Ni4GeSi (P4/mmm) by MS0 (remark: doubtful) => density of states within about 0.2 eV of the Fermi level 0.371 states/eV per atom